compound  space group  functional  vibrational free energy at 50 K [meV per atom]  vibrational free energy at 100 K [meV per atom]  vibrational free energy at 200 K [meV per atom]  vibrational free energy at 298 K [meV per atom]  vibrational free energy at 600 K [meV per atom]  vibrational free energy at 1000 K [meV per atom]
tetragonal NiSr2SbO6  I4/m  r2SCAN+U  58  56  46  27  -67  -250
TmPtSb  F-43m  DFT-r2SCAN  21  16  -10  -47  -204  -472
beta-AuSe  -  r2SCAN+rVV10  23  15  -13  -52  -215  -492
Ag2Mg3F8  C2/m  DFT-r2SCAN  50  47  34  13  -93  -292
cubic CrSbSe  P2_13  DFT-r2SCAN  30  26  7  -23  -158  -396
tetragonal ruthenium aluminum boride (Ru4Al3B2)  P4/mmm  DFT-r2SCAN  57  55  46  29  -62  -240
orthorhombic copper cobalt tin sulfide (CuCoSnS4)  Imma  DFT-r2SCAN  43  41  28  5  -106  -311
trigonal magnesium tin telluride (MgSnTe2)  P3m1  r2SCAN+rVV10  21  13  -16  -57  -226  -509
SrCaMgSbAs  Cmc21  r2SCAN+rVV10  27  22  1  -32  -176  -426
monoclinic yttrium bismuth oxide (Y3BiO3)  C2/m  DFT-r2SCAN  45  41  26  1  -115  -326
trigonal FeBiSbO6  P312  r2SCAN+U  62  60  50  33  -57  -232
ZnAl2GeN4  I-42m  DFT-r2SCAN  88  88  82  72  8  -130
orthorhombic barium lutetium telluride (BaLu2Te4)  Pnma  r2SCAN+rVV10  16  9  -22  -65  -240  -532
hexagonal ZnCaOS  P6_3mc  DFT-r2SCAN  47  44  31  9  -100  -302
tetragonal Zn2GeSiN4  I-4  DFT-r2SCAN  85  84  78  65  -5  -150
LaMg3  Fm-3m  DFT-r2SCAN  29  25  6  -25  -162  -404
triclinic AgSbP2S6  P-1  r2SCAN+rVV10  44  40  22  -6  -129  -351
BiSe2  C2/m  r2SCAN+rVV10  19  12  -18  -59  -229  -514
trigonal BaSiTeO6  P312  DFT-r2SCAN  79  77  69  55  -23  -180
tetragonal K-Ga compound KGa3  I-4m2  DFT-r2SCAN  23  18  -7  -43  -198  -463
hexagonal niobium arsenide (NbAs)  P-6m2  DFT-r2SCAN  38  36  22  -1  -116  -327
monoclinic zinc zirconium fluoride (Zn2ZrF8)  C2/m  DFT-r2SCAN  49  46  33  11  -97  -298
monoclinic Nb3O7F  Cm  DFT-r2SCAN  71  69  61  46  -36  -200
CaMg14NiO16  Pmmm  r2SCAN+U  71  71  66  54  -16  -166